First-principles data

cubic Pd(110) surface in Fm3̄m, 11.0 Å thick film by vdW-DF-C09 => average DOS within approximately ±0.2 eV of the Fermi level 2.168 states/eV per atom